DFT (PBEsol) predicts that a nanosheet of Ni2SeTe has a density of states within about 0.2 eV of the Fermi level of 1.387 states/eV per atom.